DFT results

Formula & Space group & Case & Functional & Remark & Result \\
\hline
methylated amorphous SiO2 (a model of SiOCH), with 2.8 Si-CH3 and 1.4 OH per nm² & - & reaction O-[C4H12NSi]* + Ru(EtCp)(dmpd) → O-Ru(EtCp)* + [C4H12NSi]dmpd (Ru(EtCp)(dmpd) = (2,4-dimethylpentadienyl)(ethylcyclopentadienyl)ruthenium) at a full inhibitor layer of bis(dimethylamino)dimethylsilane (bound by SiMe2(NMe2)2 + H* → SiC4H12N* + C2H7N; 0.7 per nm²), 1.45 nm² cell, gas at 10 Pa & transition-state theory on ωB97M-V//r²SCAN+rVV10 & not checked against measurements; a higher saddle may lie on the way; one patch of a glass that a learned potential made; the slab may have a lower form; with estimated vibrations & log10 of the rate constant of the reaction from the adsorbed state in s⁻¹ (250 °C) -19.1 \\
cubic hafnium nitride & Fm-3m & Si_{N} center & r2SCAN meta-GGA & not checked against measurements & solution energy (against bulk Si and N2) 5.93 eV \\